First-principles data

Within RPBE, a complex of a substitutional Al atom and a single vacancy in body-centered cubic Ta (in the energetically most favorable arrangement on its migration route) (remark: a rival form or path lies close; the same calculation in PBEsol missed its lab check) is found to have an Ω_rel of -10.9 Å3.
Within ωB97M(2)//PBE0-D3(BJ), the gas-phase reaction AlI3 → AlI2 + I (remark: not checked against measurements) is found to have a reaction enthalpy at 298 K of 324.3 kJ mol⁻¹.
Interstitial O in Al [Fm-3m] (in the lowest form on its migration path) was studied in RPBE (remark: the same calculation in PBEsol missed its lab check), where its isotropic elastic dipole (positive for lattice expansion) equals 4.3 eV.
Within rev-vdW-DF2, the reaction cyclo[CH2CHCHCHCHCH]* → C6H6* + H* on Mo(110) is found to have a stretched C-H bond length in the TS geometry (bond breaking) of 1.43 Å, a magnitude of the TS imaginary frequency with the slab atoms held fixed of 859 cm⁻¹, a net Bader charge of the adsorbate at the transition state of -1.09 e and a ΔE_ZPE‡ for the forward reaction of -0.10 eV.
an isolated Na⁰–Se⁰ atom pair (lowest state found, referenced to the free atoms) was studied in scalar-relativistic CCSD(T) (remark: not checked against measurements), where its interaction energy at a separation of 1.8 Å equals 1.579 eV, its interaction energy at a separation of 2 Å equals -0.443 eV and its interaction energy at a separation of 2.2 Å equals -1.671 eV.
Within HSE06, Ga-site Pt in GaN (charge 0, spin 3/2, about C3v symmetry, nucleus: Ga with 4 N at 1.94 to 1.95 Å, 6.38 Å from the atom with the most spin, mean of 6 alike) (remark: the isotropic part lacks core polarization) is found to have an isotropic hyperfine parameter a(⁶⁹Ga) of 1.37 MHz and an axial hyperfine coupling constant b of ⁶⁹Ga (with A∥ = a + 2b) of 0.21 MHz.
the gas-phase oxidative-addition pathway from CuCl + SiH2Cl2 to Cu(SiH2Cl)Cl2 was studied in ωB97X-D3(BJ), where its q_Hirshfeld(Cu) in the first reactant equals 0.42 e, its length of the reacting Si–Cl bond in the second reactant equals 2.04 Å, its Mayer bond order of the reacting Si-Cl bond in the second reactant equals 1.18 and its q_Hirshfeld(Si) in reactant 2 equals 0.35 e.
Within r²SCAN+rVV10, a surface Zr atom (bonded to 6 O, and to O of the adsorbate; 1.4 Å below the adsorbate-free surface's top heavy atom; one of 2 alike) beside reacted hexafluoroacetylacetone (enol) (split into C5HF6O2 (on Zr) and H (on O)) on bare monoclinic ZrO2(-111) (coverage 0.75 per nm²) (remark: other products may be lower) is found to have a length of the shortest zirconium–oxygen bond of 2.03 Å, a longest Zr–O bond length of 2.23 Å and a Zr–O bond length to the adsorbate of 2.28 Å.
The reaction PH2(tBu) → PH2* + tBu* (PH2(tBu) = (tert-butyl)phosphine) on bare Si0.5Ge0.5(100), with buckled dimers (p(2×2)) (1.22 nm² cell) was studied in r²SCAN+rVV10 (remark: not checked against measurements; one random arrangement of the alloy), where its reaction energy to the adsorbed products, relative to the separated reactants equals -1.84 eV.
Within HSE06 ΔSCF on r²SCAN+rVV10 geometries, a surface Hf atom (bonded to 6 O, and to O of the adsorbate; 3.1 Å below the adsorbate-free surface's top heavy atom) beside the adsorbed product of the step O-HfCl3* + H2O → O-HfCl2(OH)* + HCl (earlier: HfCl4 binds at O-H and loses Cl as HCl) on amorphous HfO2 with 6.7 OH groups/nm² (coverage = 0.84/nm2) (remark: its lab check passed, but had no case like this; one small patch, and a learned potential made the glass; its calibration, in a metal, may not carry over; the product may have lower forms; less sure for a transition metal in a compound) is found to have a Hf 4f7/2 core-level binding energy (CLBE, from the surface's pre-adsorption vacuum level, aligned to one measured peak) of 21.14 eV.
oxygen atom at a regular site near the amorphous HfO2/amorphous In3GaZn2O8 interface (4.0 Å into the amorphous In3GaZn2O8 from interface 1, total charge +1, reaction: O-H → H on another O, sought towards the channel's middle) was studied in r²SCAN + transition-state theory with a kT/h prefactor (remark: one path at one site in one model; the products have a lower arrangement; not checked against measurements), where its zero-point-corrected log10 of the reverse reaction rate in s⁻¹ at 125 °C equals 8.3 and its zero-point-corrected log10 of the reverse reaction rate in s⁻¹ at 400 °C equals 10.4.
Within harmonic transition-state theory on optB88-vdW//rev-vdW-DF2, CH3CH(CH2)NCHCNC(CH2)CH3_ad → CH3CH(CH2)NCHCNC(CH2)CH2_ad + H_ad on δ-Ni2Si (100) (Ni-terminated, axes b < a < c) (remark: the same calculation in rev-vdW-DF2 missed its lab check on barriers) is found to have a log10 k_fwd (s⁻¹) at 200 °C of 3.1, a log10 k_fwd (s⁻¹) at 300 °C of 4.7, a log10 k_fwd (s⁻¹) at 400 °C of 5.9 and a log10 of the reverse rate constant in s⁻¹ at 300 °C, per site at unit coverages of 7.5.
Within r²SCAN+rVV10, O adsorbed on free-standing single-layer SnO (remark: not checked against measurements) is found to have a formation energy of the neutral defect relative to gas-phase O2 of -1.18 eV, a formation energy of the neutral defect under Sn-rich conditions of 1.45 eV and a formation energy of the neutral defect under O-rich conditions of -1.18 eV.
Within rev-vdW-DF2, solid Ga2(OSiMe3)2Cl4 (molecular crystal, space group P21/c, 2 formula units per primitive cell, hypothetical packing copied from the Al analogue) is found to have an average gallium–chlorine bond length of 2.149 Å, an average gallium–oxygen bond length of 1.914 Å, a mean bridged Ga-Ga distance of 2.859 Å, a shortest intermolecular chlorine–hydrogen contact distance of 2.79 Å, a shortest intermolecular chlorine–carbon contact distance of 3.65 Å and a shortest intermolecular chlorine–silicon contact distance of 4.12 Å.
An O atom (bonded to 1 In, 1 Ga and 1 Zn; 2.69 Å from the defect) at an O vacancy holding one H (charge -1; as H on metal; the missing O was bonded to 2 In, 1 Ga and 1 Zn; nearest metals Ga at 1.8 Å, Zn at 1.9 Å, In at 2.3 Å, In at 3.5 Å and In at 3.6 Å) in InGaZnO4 quenched into the amorphous state at 270 K ps⁻¹ was studied in r²SCAN (remark: such values missed their lab check; a learned potential made the glass; metals trap two of the electrons, and in HSE06 such forms are almost never as stable as charge +1; includes a lasting rearrangement of the glass), where its ¹⁷O C_Q equals 2.39 MHz and its η_Q equals 0.79.
the gas-phase dissociative ionization e⁻ + PbS2 → PbS⁺ + S + 2 e⁻ was studied in B2GP-PLYP-D3(BJ)//ωB97X-D3(BJ) (remark: not checked against measurements), where its 0 K thermochemical threshold energy equals 10.53 eV.
CH3CH(CH2)CH3/Al3Ta(110) (Al-terminated) was studied in RPBE//rev-vdW-DF2 (remark: the same calculation in rev-vdW-DF2 missed its lab check), where its E_f (vs. CH4(g), H2(g)) equals 3.12 eV.
The reaction Si2H6(g) → SiH3* + SiH3* (dissociative adsorption) at two bonded surface atoms (bare Si and bare Si) on H/Si(110) surface, H-covered everywhere but the reaction site (1.25 nm² surface cell) was studied in transition-state theory on rev-vdW-DF2//r²SCAN+rVV10 (remark: r2SCAN+rVV10 missed its lab check on barriers), where its base-10 logarithm of the rate constant (s⁻¹) at 800 °C, with the adsorbed state as the initial state equals 10.6 and its base-10 logarithm of the rate constant (s⁻¹) at 1000 °C, with the adsorbed state as the initial state equals 10.9.
an isolated TiO2(100) slab of 8 cation layers cleaved from bulk anatase (I41/amd) (2×1 cell, with 4 × (O replaced by 2 F) on each face per 72 Å² cell) was studied in r²SCAN+rVV10 (remark: not checked against measurements; the k-mesh can miss a band edge), where its mean ionization potential (IP) of the top and bottom surfaces equals 9.70 eV, its average electron affinity (EA) of the top and bottom surfaces equals 6.97 eV and its calculated band gap (counting any surface states) equals 2.73 eV.
Within PBEsol on r²SCAN+rVV10 geometries, perovskite CaTiO3 with 5 Sn for Ti in 8 formula units (one quasi-random cell, stress-free, space group P1, pseudocubic axes a ≤ b ≤ c) (remark: this method missed its lab check) is found to have an ε_∞ along a of 4.79, an optical dielectric constant along the b axis of 4.82 and a c-axis electronic dielectric constant of 4.79.
Within r²SCAN with half a core hole, an O atom (of a hydroxyl; neighbours Zn at 1.96 Å (which has 4 O), In at 2.13 Å (5 O); H at 0.979 Å; 0.98 Å from the defect) at interstitial H (charge +1; as a hydroxyl; nearest metals Zn at 2.3 Å, In at 2.5 Å, Zn at 2.6 Å, In at 2.7 Å and Zn at 3.2 Å) in amorphous mixed oxide of indium, gallium and zinc in the atomic proportions 1:1:2 (spectrum broadened by 1 eV, photon energies calibrated using the experimental ZnO peak) (remark: not checked against measurements; a learned potential made the glass) is found to have a maximum cross section σ_max of the sole O K-edge absorption peak of 1.38 Mb.
gaseous WMe5 was studied in PBE0-D3(BJ), where its dipole moment of the molecule, μ equals 1.57 D, its highest occupied molecular orbital (HOMO) energy equals -5.06 eV, its calculated HOMO-LUMO energy gap equals 3.84 eV, its zero-point vibrational correction equals 463.4 kJ mol⁻¹, its S°_298 equals 453 J/(mol K) and its harmonic IR peak position of the most intense band equals 3082 cm⁻¹.
Within BEEF-vdW on rescaled rev-vdW-DF2 geometries, substitutional Al at the Ru site 4.2 Å below the Ru/Si-terminated (110) surface of CsCl-type RuSi (remark: the same calculation in rev-vdW-DF2 missed its lab check on pure metals) is found to have a substitutional formation energy E_form (Al supplied by solid aluminum, Ru removed to solid ruthenium) of 2.35 eV.
An O atom (bonded to 1 Ga and 3 Zn; 2.89 Å from the defect) at an O vacancy holding one H (charge +1; as H on metal; the missing O was bonded to 1 In, 1 Ga and 1 Zn; nearest metals Ga at 1.7 Å, Zn at 1.9 Å, In at 2.9 Å, Zn at 3.5 Å and Ga at 3.5 Å) in amorphous mixed oxide of indium, gallium and zinc in the atomic proportions 1:2:1 was studied in HSE06 on r²SCAN geometries (remark: such values missed their lab check; a learned potential made the glass; includes a lasting rearrangement of the glass), where its ¹⁷O C_Q equals 0.96 MHz.